Calculated properties

SrIrO4 (Pbcm), (010) surface, ending in half a plane of O over Sr by r²SCAN => change in distance of the outermost O atoms from the slab midplane on relaxation -0.17 Å